Calculated properties

According to RPBE ΔSCF on r2SCAN+rVV10 geometries, a W atom (bonded to O and 4 Cl, and to Si and Co of the surface) of intact adsorbed WOCl4 on bare CoSi2(111), ending in a Si-Co-Si trilayer (coverage 0.91 per nm²) (remark: not checked against measurements; partly dissociated, with a bond stretched by over 18%; at best metastable, as a reacted form is lower; less sure for a transition metal in a compound) has a core-level W 4f7/2 binding-energy shift (relative to W bonded to O and 4 Cl in gaseous WOCl4, after adding the adsorbate-free surface's work function) of -5.03 eV.